Calculated properties

The reaction HfCl4 → HfCl3* + Cl* at a full inhibitor layer of butylamine (bound by BuNH2 → C4H10N* + ½ H2; 2.5 per nm²) on clean ruthenium (0001) surface (surface cell area 1.57 nm²) was studied in r2SCAN+rVV10 (remark: the inhibitors move aside, over an unknown barrier), where its atoms-in-molecules (AIM) charge of the reacting Ru atom at the transition state equals -0.10 e, its atoms-in-molecules (AIM) charge of the reacting Hf atom at the transition state equals 2.12 e and its atoms-in-molecules (AIM) charge of the reacting Cl atom at the transition state equals -0.56 e.